rock-salt magnesium oxide, Ge_Mg center, charge +1, spin 1/2, about Oh symmetry, nucleus: Mg with 6 O at 2.07 to 2.15 Å, 4.24 Å from the atom with the most spin, mean of 6 alike by hybrid DFT (HSE06) (remark: this charge is never the stable one) -> ²⁵Mg quadrupolar coupling constant CQ 1.95 MHz, η_EFG 0.00, net spin within the atom's Voronoi cell 0.009 electrons, s-orbital spin population in the atom's PAW sphere 0.002 electrons, p-orbital spin population in the atom's PAW sphere 0.002 electrons, d contribution to the site's PAW-sphere spin magnetisation 0.001 electrons